PBE0-D3(BJ)//ωB97X-D3(BJ) run on gas-phase dissociative ionization e⁻ + 2-C5F8 → CF3CCCF2CF2 + F⁺ + 2 e⁻, parent molecule: octafluoro-2-pentyne finished: thermochemical threshold energy at 0 K = 22.56 eV
ωB97M-V//ωB97X-D3(BJ) run on ionizing electron–Zn(NCO)₂ collision producing Zn(NCO) + NCO⁺ + 2e in the gas phase (remark: not checked against measurements) finished: thermochemical threshold energy at 0 K = 16.06 eV
B2GP-PLYP-D3(BJ)//ωB97X-D3(BJ) run on the gas-phase ion-pair formation e⁻ + IrClBr → IrBr⁺ + Cl⁻ + e⁻ (remark: not checked against measurements) finished: thermochemical threshold energy at 0 K = 9.20 eV
B2GP-PLYP-D3(BJ)//ωB97X-D3(BJ) run on gas-phase ion-pair formation e⁻ + TaEtCl → TaEt⁺ (rearranged) + Cl⁻ + e⁻ (remark: not checked against measurements; a ground state's spin is unsure) finished: thermochemical threshold energy at 0 K = 8.30 eV
ωB97M-V//ωB97X-D3(BJ) run on gas-phase ion-pair formation e⁻ + As(OEt)3 → As(OEt)2⁺ + OEt⁻ + e⁻ (remark: not checked against measurements) finished: thermochemical threshold energy at 0 K = 8.44 eV
B2GP-PLYP-D3(BJ)//ωB97X-D3(BJ) run on ion-pair production in the gas phase (e + OsO₃F₂ → OsO₂F₂⁺ + O⁻ + e) (remark: not checked against measurements) finished: thermochemical threshold energy at 0 K = 12.89 eV
PBE0-D3(BJ)//ωB97X-D3(BJ) run on ionizing electron–Sn(NH₂)₃ collision producing Sn(NH₂)₂ + NH₂⁺ + 2e in the gas phase (remark: not checked against measurements) finished: thermochemical threshold energy at 0 K = 12.36 eV
r²SCAN-D4//ωB97X-D3(BJ) run on gas-phase ion-pair formation e⁻ + RuCpH(CO)2 → RuCp(CO)2⁺ + H⁻ + e⁻ (remark: not checked against measurements) finished: thermochemical threshold energy at 0 K = 9.50 eV